At the r2SCAN level, a (100)-cut slab of VO₂ (around 11 angstroms thick, outermost oxygen swapped out for selenium) shows a N(E) within ~0.2 eV of E_F of 0.347 states/eV per atom, a degree of spin polarisation around E_F of 84.62 % and a largest local spin magnetic moment μ_spin of 1.385 μB.